PBE gives TiVCN in P3m1 a magnetization M of 0.21 Bohr magnetons per atom.
LDA predicts that W3Mo3Co7 in R3m has a magnetization M of 0.11 Bohr magnetons per atom.